Calculated properties

TaNbAl₆ (Cmmm), biaxial ε∥ = -2.25%, (010) plane; DFT (PBEsol); a: 5.289 Å; b lattice parameter: 8.605 Å; unit cell dimension c: 5.289 Å; D_calc: 6.012 g/cm³; average distance from each atom to its closest neighbor: 2.643 Å; minimum first-shell distance around Al: 2.642 Å